Relaxed structures from a DFT study of MoCl5 adsorbed on bare wurtzite ZnO(10-10)

They can include metastable forms and reference structures, such as a clean host or a free molecule. Learned potentials proposed many of the starting structures, and made any amorphous part.

A slab (Cl5MoO64Zn64, net moment 1 μB), relaxed in r2SCAN+rVV10 with the first 64 atoms held:
134
Lattice="12.9027 0 0 0 10.3924 0 0 0 30" pbc="T T F"
O 1.611 1.972 5
O 4.837 1.972 5
O 8.062 1.972 5
O 11.288 1.972 5
O 1.611 7.168 5
O 4.837 7.168 5
O 8.062 7.168 5
O 11.288 7.168 5
Zn 1.607 0.163 5.344
Zn 4.833 0.163 5.344
Zn 8.059 0.163 5.344
Zn 11.284 0.163 5.344
Zn 1.607 5.359 5.344
Zn 4.833 5.359 5.344
Zn 8.059 5.359 5.344
Zn 11.284 5.359 5.344
Zn 3.224 2.578 5.815
Zn 6.45 2.578 5.815
Zn 9.675 2.578 5.815
Zn 12.901 2.578 5.815
Zn 3.224 7.774 5.815
Zn 6.45 7.774 5.815
Zn 9.675 7.774 5.815
Zn 12.901 7.774 5.815
O 3.22 4.541 5.964
O 6.446 4.541 5.964
O 9.671 4.541 5.964
O 12.897 4.541 5.964
O 3.22 9.737 5.964
O 6.446 9.737 5.964
O 9.671 9.737 5.964
O 12.897 9.737 5.964
O 0.003 1.941 7.765
O 3.228 1.941 7.765
O 6.454 1.941 7.765
O 9.68 1.941 7.765
O 0.003 7.137 7.765
O 3.228 7.137 7.765
O 6.454 7.137 7.765
O 9.68 7.137 7.765
Zn -0.001 5.179 7.878
Zn 3.225 5.179 7.878
Zn 6.45 5.179 7.878
Zn 9.676 5.179 7.878
Zn -0.001 10.376 7.878
Zn 3.225 10.376 7.878
Zn 6.45 10.376 7.878
Zn 9.676 10.376 7.878
Zn 1.616 2.556 8.675
Zn 4.841 2.556 8.675
Zn 8.067 2.556 8.675
Zn 11.293 2.556 8.675
Zn 1.616 7.752 8.675
Zn 4.841 7.752 8.675
Zn 8.067 7.752 8.675
Zn 11.293 7.752 8.675
O 1.612 4.53 8.758
O 4.838 4.53 8.758
O 8.064 4.53 8.758
O 11.289 4.53 8.758
O 1.612 9.726 8.758
O 4.838 9.726 8.758
O 8.064 9.726 8.758
O 11.289 9.726 8.758
O 1.626 7.134 10.543
Zn 1.607 -0.001 10.612
Zn 4.867 0 10.618
O 8.053 1.937 10.585
O 1.615 1.96 10.559
O 4.81 1.969 10.586
O 11.301 1.963 10.57
Zn 4.873 5.145 10.622
Zn 11.307 5.141 10.646
Zn 1.594 5.176 10.595
Zn 8.101 5.168 10.634
O 4.819 7.126 10.576
O 8.047 7.147 10.577
O 11.287 7.114 10.561
Zn 11.257 10.384 10.615
Zn 8.056 10.35 10.653
Zn 0.015 7.765 11.424
Zn 0.028 2.581 11.495
Zn 6.428 2.573 11.502
Zn 9.677 2.567 11.478
O 3.197 4.531 11.477
O 6.488 4.535 11.509
Zn 3.211 7.828 11.45
Zn 6.419 7.781 11.493
Zn 9.677 7.777 11.453
O 12.89 9.719 11.459
O 3.23 9.774 11.489
Zn 3.191 2.555 11.557
O 9.703 4.531 11.56
O 0.042 4.558 11.608
O 6.441 9.745 11.566
O 9.679 9.74 11.562
Zn 3.383 5.384 13.189
O 12.873 1.878 13.325
O 0.064 7.193 13.324
Zn 12.763 10.283 13.334
O 3.164 1.904 13.427
O 6.379 1.934 13.424
O 9.711 1.952 13.406
Zn 6.542 5.165 13.45
O 6.418 7.139 13.401
O 9.659 7.106 13.363
O 3.106 7.285 13.367
Zn 3.341 10.284 13.394
Zn 9.71 5.135 13.511
Zn 0.007 5.253 13.458
Zn 6.413 10.343 13.535
Zn 9.68 10.369 13.522
Zn 8.037 2.689 13.994
O 4.84 4.594 14.03
Zn 11.292 7.856 14.007
Zn 8.049 7.952 13.981
Zn 11.351 2.757 14.053
Zn 4.752 2.73 14.162
O 8.102 4.514 14.311
O 11.373 4.594 14.317
Zn 4.793 7.792 14.26
Zn 1.555 8.056 14.341
O 11.274 9.679 14.324
O 8.058 9.766 14.313
O 1.586 9.992 14.256
O 4.834 9.661 14.354
Zn 1.551 1.672 14.488
O 1.879 4.815 14.561
Cl 0.735 2.821 16.294
Mo 2.384 4.846 16.251
Cl 0.914 6.921 16.302
Cl 4.127 6.449 16.359
Cl 3.946 3.063 16.506
Cl 1.917 4.849 18.481

A slab (Cl5MoO64Zn64, net moment 1 μB), relaxed in r2SCAN+rVV10 with the first 64 atoms held:
134
Lattice="12.9027 0 0 0 10.3924 0 0 0 30" pbc="T T F"
O 1.611 1.972 5
O 4.837 1.972 5
O 8.062 1.972 5
O 11.288 1.972 5
O 1.611 7.168 5
O 4.837 7.168 5
O 8.062 7.168 5
O 11.288 7.168 5
Zn 1.607 0.163 5.344
Zn 4.833 0.163 5.344
Zn 8.059 0.163 5.344
Zn 11.284 0.163 5.344
Zn 1.607 5.359 5.344
Zn 4.833 5.359 5.344
Zn 8.059 5.359 5.344
Zn 11.284 5.359 5.344
Zn 3.224 2.578 5.815
Zn 6.45 2.578 5.815
Zn 9.675 2.578 5.815
Zn 12.901 2.578 5.815
Zn 3.224 7.774 5.815
Zn 6.45 7.774 5.815
Zn 9.675 7.774 5.815
Zn 12.901 7.774 5.815
O 3.22 4.541 5.964
O 6.446 4.541 5.964
O 9.671 4.541 5.964
O 12.897 4.541 5.964
O 3.22 9.737 5.964
O 6.446 9.737 5.964
O 9.671 9.737 5.964
O 12.897 9.737 5.964
O 0.003 1.941 7.765
O 3.228 1.941 7.765
O 6.454 1.941 7.765
O 9.68 1.941 7.765
O 0.003 7.137 7.765
O 3.228 7.137 7.765
O 6.454 7.137 7.765
O 9.68 7.137 7.765
Zn -0.001 5.179 7.878
Zn 3.225 5.179 7.878
Zn 6.45 5.179 7.878
Zn 9.676 5.179 7.878
Zn -0.001 10.376 7.878
Zn 3.225 10.376 7.878
Zn 6.45 10.376 7.878
Zn 9.676 10.376 7.878
Zn 1.616 2.556 8.675
Zn 4.841 2.556 8.675
Zn 8.067 2.556 8.675
Zn 11.293 2.556 8.675
Zn 1.616 7.752 8.675
Zn 4.841 7.752 8.675
Zn 8.067 7.752 8.675
Zn 11.293 7.752 8.675
O 1.612 4.53 8.758
O 4.838 4.53 8.758
O 8.064 4.53 8.758
O 11.289 4.53 8.758
O 1.612 9.726 8.758
O 4.838 9.726 8.758
O 8.064 9.726 8.758
O 11.289 9.726 8.758
O 1.6 1.938 10.543
O 4.842 1.918 10.561
O 11.309 1.929 10.576
O 8.082 1.951 10.577
Zn 1.618 5.195 10.612
Zn 4.87 5.188 10.616
Zn 11.26 5.196 10.618
O 8.076 7.133 10.584
O 1.611 7.156 10.559
O 4.827 7.16 10.57
O 11.319 7.165 10.586
Zn 4.82 10.337 10.647
Zn 11.254 10.341 10.621
Zn 1.631 10.372 10.595
Zn 8.027 10.363 10.634
Zn 8.072 5.153 10.653
Zn 0.015 2.631 11.45
Zn 3.211 2.568 11.425
Zn 6.452 2.58 11.453
Zn 9.71 2.584 11.494
O 3.237 4.523 11.459
O 12.897 4.577 11.489
Zn 3.198 7.776 11.496
Zn 6.452 7.763 11.477
Zn 9.701 7.769 11.503
O 0.027 9.726 11.476
O 9.639 9.73 11.509
O 6.449 4.543 11.561
O 9.687 4.548 11.566
Zn 0.035 7.751 11.558
O 6.425 9.727 11.56
O 3.183 9.754 11.608
Zn 12.743 0.189 13.186
O 3.16 1.996 13.324
Zn 3.363 5.087 13.334
O 3.253 7.075 13.326
O 6.468 1.909 13.363
O 9.71 1.941 13.401
O 0.118 2.088 13.367
Zn 12.784 5.086 13.394
O 0.059 7.099 13.427
O 6.417 7.147 13.405
O 9.748 7.129 13.424
Zn 9.585 10.36 13.45
Zn 3.218 0.056 13.459
Zn 9.714 5.145 13.535
Zn 6.447 5.171 13.522
Zn 6.416 10.331 13.511
Zn 4.835 2.659 14.007
Zn 8.078 2.754 13.981
Zn 8.09 7.885 13.994
O 11.288 9.789 14.027
Zn 4.776 7.951 14.052
Zn 11.375 7.925 14.162
Zn 11.334 2.593 14.265
Zn 1.668 2.86 14.342
O 4.853 4.482 14.323
O 8.069 4.568 14.312
O 1.637 4.795 14.254
O 8.024 9.709 14.31
O 4.753 9.789 14.317
O 11.292 4.462 14.355
Zn 1.672 6.867 14.489
O 1.34 10.01 14.562
Mo 0.831 10.042 16.25
Cl 2.3 1.725 16.304
Cl 2.476 8.015 16.298
Cl 11.989 1.255 16.357
Cl 12.166 8.262 16.508
Cl 1.295 10.048 18.481

A slab (Cl5MoO64Zn64, net moment 1 μB), relaxed in r2SCAN+rVV10 with the first 64 atoms held:
134
Lattice="12.9027 0 0 0 10.3924 0 0 0 30" pbc="T T F"
O 1.611 1.972 5
O 4.837 1.972 5
O 8.062 1.972 5
O 11.288 1.972 5
O 1.611 7.168 5
O 4.837 7.168 5
O 8.062 7.168 5
O 11.288 7.168 5
Zn 1.607 0.163 5.344
Zn 4.833 0.163 5.344
Zn 8.059 0.163 5.344
Zn 11.284 0.163 5.344
Zn 1.607 5.359 5.344
Zn 4.833 5.359 5.344
Zn 8.059 5.359 5.344
Zn 11.284 5.359 5.344
Zn 3.224 2.578 5.815
Zn 6.45 2.578 5.815
Zn 9.675 2.578 5.815
Zn 12.901 2.578 5.815
Zn 3.224 7.774 5.815
Zn 6.45 7.774 5.815
Zn 9.675 7.774 5.815
Zn 12.901 7.774 5.815
O 3.22 4.541 5.964
O 6.446 4.541 5.964
O 9.671 4.541 5.964
O 12.897 4.541 5.964
O 3.22 9.737 5.964
O 6.446 9.737 5.964
O 9.671 9.737 5.964
O 12.897 9.737 5.964
O 0.003 1.941 7.765
O 3.228 1.941 7.765
O 6.454 1.941 7.765
O 9.68 1.941 7.765
O 0.003 7.137 7.765
O 3.228 7.137 7.765
O 6.454 7.137 7.765
O 9.68 7.137 7.765
Zn -0.001 5.179 7.878
Zn 3.225 5.179 7.878
Zn 6.45 5.179 7.878
Zn 9.676 5.179 7.878
Zn -0.001 10.376 7.878
Zn 3.225 10.376 7.878
Zn 6.45 10.376 7.878
Zn 9.676 10.376 7.878
Zn 1.616 2.556 8.675
Zn 4.841 2.556 8.675
Zn 8.067 2.556 8.675
Zn 11.293 2.556 8.675
Zn 1.616 7.752 8.675
Zn 4.841 7.752 8.675
Zn 8.067 7.752 8.675
Zn 11.293 7.752 8.675
O 1.612 4.53 8.758
O 4.838 4.53 8.758
O 8.064 4.53 8.758
O 11.289 4.53 8.758
O 1.612 9.726 8.758
O 4.838 9.726 8.758
O 8.064 9.726 8.758
O 11.289 9.726 8.758
O 1.625 1.938 10.543
O 4.819 1.929 10.576
O 11.286 1.918 10.561
O 8.046 1.951 10.577
Zn 1.606 5.195 10.612
Zn 4.867 5.196 10.618
Zn 11.256 5.188 10.616
O 8.053 7.133 10.585
O 1.614 7.156 10.559
O 4.81 7.166 10.586
O 11.301 7.16 10.57
Zn 4.873 10.341 10.621
Zn 11.306 10.337 10.646
Zn 1.593 10.372 10.595
Zn 8.1 10.364 10.635
Zn 8.055 5.154 10.653
Zn 0.015 2.569 11.425
Zn 3.211 2.632 11.45
Zn 6.418 2.584 11.494
Zn 9.676 2.581 11.453
O 12.89 4.523 11.459
O 3.229 4.578 11.489
Zn 0.027 7.777 11.496
Zn 6.428 7.769 11.502
Zn 9.677 7.763 11.478
O 3.197 9.726 11.476
O 6.487 9.731 11.51
O 6.44 4.548 11.566
O 9.678 4.544 11.562
Zn 3.19 7.751 11.557
O 9.702 9.727 11.56
O 0.041 9.755 11.608
Zn 3.383 0.189 13.186
O 0.063 1.997 13.324
Zn 12.762 5.088 13.334
O 12.873 7.075 13.325
O 6.417 1.942 13.401
O 9.659 1.91 13.363
O 3.106 2.089 13.367
Zn 3.341 5.087 13.394
O 3.164 7.099 13.427
O 6.378 7.13 13.425
O 9.71 7.148 13.406
Zn 0.006 0.057 13.458
Zn 6.412 5.146 13.535
Zn 9.679 5.172 13.522
Zn 9.709 10.331 13.511
Zn 6.54 10.361 13.451
Zn 11.291 2.66 14.007
Zn 8.048 2.755 13.981
Zn 8.037 7.885 13.994
O 4.837 9.791 14.03
Zn 11.351 7.953 14.052
Zn 4.751 7.927 14.161
Zn 4.792 2.594 14.264
Zn 1.555 2.861 14.34
O 11.273 4.483 14.323
O 8.057 4.569 14.312
O 1.586 4.796 14.255
O 8.101 9.71 14.311
O 11.373 9.79 14.317
O 4.833 4.464 14.355
Zn 1.551 6.869 14.488
O 1.881 10.012 14.56
Mo 2.387 10.044 16.249
Cl 0.919 1.727 16.303
Cl 0.74 8.018 16.294
Cl 4.133 1.255 16.358
Cl 3.951 8.262 16.506
Cl 1.922 10.048 18.48
